With r²SCAN, we obtain for Cd2GeSiP4 [I-4] an a-axis lattice constant of 5.727 Å and a unit cell dimension c of 10.65 Å.

Calculations on Cu3NiV4O14 [P1, No. 1] with MACE-MPA-0 (machine-learned potential) yield a VRH shear modulus G of 25.22 GPa, a VRH Young's modulus of 65.38 GPa, a highest Γ-point phonon frequency of the simulation cell of 893.0 cm-1, a formation energy referenced to the C2/c phases of Cu2V2O7 and Ni2V2O7 of 5.167 meV per atom, a polycrystalline Poisson's ratio ν (Hill average) of 0.296 and a longitudinal wave velocity of the polycrystalline aggregate of 4.900 km/s.